First-principles data

M-Ta$_{3}$LiO$_{8}$, interstitial Li, in the growth limit that most favours this defect
functional: r2SCAN with HSE06 band edges
remark: further charges may be stable
defect formation energy at mid-gap: -0.84 eV

Be$_{3}$ZnSe$_{4}$ in P-43m, interstitial Be
functional: HSE06 hybrid DFT
double acceptor level (-/2-) above E$_{v}$: 3.10 eV
double acceptor level (-/2-) below E$_{c}$: 0.46 eV

HfS2 in P21/m, (101) surface, ending in S over S and Hf, from the bulk band edges
functional: HSE06 hybrid DFT
ionization potential (IP): 6.99 eV

Al$_{2}$Ga$_{3}$Ca$_{3}$(100) slab in Cmcm, Al2Ga3Ca3-terminated, with Al2Ga3Ca3 beneath
functional: r2SCAN meta-GGA
surface formation energy: 1.00 J m⁻²

NiCo$_{7}$(110) slab in Fm-3m, terminated by half a plane of Co, with Co$_{3}$Ni beneath
functional: r2SCAN meta-GGA
work function Φ: 4.59 eV

Ti$_{3}$Rb$_{3}$P$_{7}$S$_{25}$ in P6$_{3}$, neutral S-site vacancy, 2b site (1/3, 2/3, 0.79), S-rich conditions
functional: r2SCAN+rVV10
unrelaxed E$_{form}$: 0.94 eV
ΔM$_{net}$: 0.0 μB

ordered CdSe$_{0.8}$S$_{0.2}$ in P3m1, Se-site vacancy, on the 1b lattice site, (x, y, z) = (1/3, 2/3, 0.82)
functional: r2SCAN+rVV10 with HSE06 band edges
remark: further charges may be stable
zero-phonon transition energy for hole capture by the q = +1 defect: 1.20 eV
lattice relaxation energy for hole capture by the +1 charge state: 0.47 eV
mean phonon energy of the q → q + 1 hole-capture transition with q = +1: 8 meV
Huang–Rhys factor (lower bound) for hole capture in the +1 charge state: 62.0
classical activation barrier to radiationless hole capture at a centre of charge +1: 0.29 eV
peak emission energy E$_{em}$ for hole capture at charge +1 (if radiative): 0.73 eV

Lu$_{2}$O$_{4}$ in C2/m, O-site vacancy, Wyck. 4i, x/a = 0.4, y/b = 0, z/c = 0.55
functional: HSE06 hybrid DFT
remark: further charges may be stable
acceptor level (0/-) above E$_{v}$: 3.05 eV
acceptor level (0/-) below E$_{c}$: 2.88 eV
transition level (-/3-) above E$_{v}$: 3.34 eV
transition level (-/3-) below E$_{c}$: 2.59 eV
transition level (3-/4-) above E$_{v}$: 3.65 eV
transition level (3-/4-) below E$_{c}$: 2.27 eV

NbDySr$_{2}$O$_{6}$ in P2$_{1}$/c, Nb-site vacancy
functional: DD-RSH-CAM
remark: 4f levels left out
transition level (-/3-) above E$_{v}$: 3.18 eV
transition level (-/3-) below E$_{c}$: 2.98 eV
transition level (3-/5-) above E$_{v}$: 3.22 eV
transition level (3-/5-) below E$_{c}$: 2.94 eV

SrZrP$_{2}$O$_{8}$(010) slab in P-1, Sr-terminated, with O beneath
functional: r2SCAN meta-GGA
isotropic surface stress f (tensile positive): -0.4 N/m

GaBa$_{2}$GeN in P2$_{1}$/m, Ge antisite on the N site
functional: HSE06 hybrid DFT
donor level (+/0) above E$_{v}$: 0.14 eV
donor level (+/0) below E$_{c}$: 0.24 eV
acceptor level (0/-) above E$_{v}$: 0.32 eV
acceptor level (0/-) below E$_{c}$: 0.06 eV

LuH$_{2}$Br in R-3m
functional: r2SCAN+rVV10
monolayer thickness excluding van der Waals radii: 6.91 angstrom
strain ε of the layer when freed from the bulk: 0.0 %
interlayer d-spacing of the bulk: 10.15 angstrom
nearest atom-pair distance across the interlayer gap: 3.86 angstrom